Calculated properties

compound	symmetry	case	theory	remark	isotropic ¹¹B hyperfine coupling a [MHz]	axial ¹¹B hyperfine coupling b (A∥ = a + 2b) [MHz]
h-BN	P63/mmc	Si on B's site next to a vacancy of B, at the measured lattice, charge -3, spin 1/2, about C1 symmetry, nucleus: B with 4 N at 1.54 to 1.57 Å, 2.94 Å from the atom with the most spin	HSE06	in a test radical the isotropic part was over 25% off the all-electron value	24.3	3.04